Computed values

Within r2SCAN+rVV10, a surface Co atom (bonded to 9 Co, and to C of the adsorbate; level with the adsorbate-free surface's top heavy atom; one of 6 alike) beside reacted GaMe3 (split into CH3Ga (on Co) and 2 × CH3 (on Co)) on clean (0001) surface of cobalt (coverage 1.19 per nm²) (remark: other products may be lower) is found to have a shortest bond length Co-Co of 2.42 Å, a longest bond length Co-Co of 2.51 Å and a bond length Co-C (to the adsorbate) of 2.17 Å.